Simulation summary

Within AMSET without the carriers' screening of phonons (r2SCAN's bands fitted to HSE06's, with spin-orbit coupling), CdAg4Si2Te7 (No. 5) (temperature: 600, bands: hse06, carriers: holes, doping: 19) is found to have a μp at 600 K from AMSET of 41 cm²/(V s), a hole mobility μh at 600 K along the second-highest-mobility axis (AMSET) of 30 cm²/(V s), a relative contribution of polar optical phonons to hole scattering in the pure crystal at 600 K of 93 %, a Fröhlich scattering rate for holes in the pristine material at 600 K of 74.7 per ps, a μh (p = 10¹⁹ cm⁻³, 600 K, AMSET) of 30 cm²/(V s) and an electrical conductivity σ computed with AMSET for 10¹⁹ cm⁻³ hole doping at 600 K of 48 S/cm. Within r²SCAN, Zr2AlSc2N5 (No. 12) is found to have a formation energy of -1.85 eV per atom. Tl6ZnCs6Ge6 (No. 148) was studied in GGA-PBEsol, where its magnetic moment per atom equals 0.00 Bohr magnetons per atom. Sc3CaO4 (No. 166) was studied in r²SCAN, where its compression modulus equals 172 GPa. Within r²SCAN, Co4Mn2GeSi (No. 38) is found to have a calculated band gap of 0.00 eV. Within HSE, Ga2BeGeN4 (No. 121) is found to have a calculated minimum direct band gap of 3.85 eV. Within HSE, SnNiLi2O4 (No. 10) is found to have a calculated minimum direct band gap of 3.80 eV and a calculated band gap including spin-orbit coupling of 3.79 eV. Zn2Ba3Ge4 (No. 189) was studied in r²SCAN, where its formation energy equals -0.62 eV per atom. Within optB86b-vdW, TaSe2 (No. 166) (remark: with spin-orbit coupling) is found to have a ΔE vs. competing phases of 55 meV atom⁻¹. LaCu2CmO4 (R-3m) (temperature: 300, grain: 50) was studied in HSE, where its relative contribution of four-phonon processes to the scattering of heat-carrying modes at 300 K, from the Boltzmann transport equation with HSE06 equals 18.0 %, its Λ50 at 300 K (phonon BTE, HSE06) equals 127.1 nm and its fraction of bulk lattice thermal conductivity retained at a grain size of 50 nm at 300 K (HSE06) equals 37 %. cation-ordered wurtzite WZn3N4 was studied in Boltzmann equation in r2SCAN, where its Wigner coherence term as a fraction of the total lattice thermal conductivity at 300 K (r2SCAN, Boltzmann transport) equals 0.48 %, its anisotropy factor κ_lat(max)/κ_lat(min) at T = 300 K from the BTE with the r2SCAN meta-GGA equals 1.25, its lattice contribution to the thermal conductivity along the least conducting axis at 300 K, calculated by solving the BTE with the r²SCAN functional equals 33.15 W/mK, its mean relative phonon linewidth at 300 K (BTE, r2SCAN) equals 0.57 % and its directionally averaged lattice contribution to the thermal conductivity at 300 K (DFT, r2SCAN) equals 37.1 W/mK. Within HSE, AuNaS (No. 37) (temperature: 300) is found to have a lattice part of the thermal conductivity parallel to c at 300 K (Boltzmann transport theory, HSE06 hybrid DFT) of 0.84 W/mK. SnZnHgS4 (No. 82) was studied in r2SCAN+rVV10, where its formation energy equals -0.52 eV per atom. CaZrAs2O8 (No. 119) was studied in HSE, where its BTE-calculated a-axis lattice thermal conductivity κL at T = 300 K at the HSE06 level equals 7.29 W/mK, its κL along b at 300 K (BTE, HSE06) equals 7.29 W/mK, its lattice part of the thermal conductivity parallel to c at 300 K (Boltzmann transport theory, HSE06 hybrid DFT) equals 10.89 W/mK, its Λ50 at 300 K (phonon BTE, HSE06) equals 27.9 nm, its HSE06-BTE average κ_lat at 300 K with no isotope scattering equals 8.53 W/mK and its relative contribution of four-phonon processes to the scattering of heat-carrying modes at 300 K, from the Boltzmann transport equation with HSE06 equals 5.2 %. MoGe2 (No. 180) was studied in HSE, where its calculated band gap equals 0.35 eV. In the lab, MoGe2 (phase not stated) shows a band gap of 0 eV (metallic, no gap). Sn2LaPbKTe5 (No. 160) (temperature: 600, bands: hse06, carriers: electrons, doping: 19) was studied in strained cells' levels (r2SCAN, without spin-orbit coupling), where its deformation potential constant E1 for electrons equals 3.3 eV.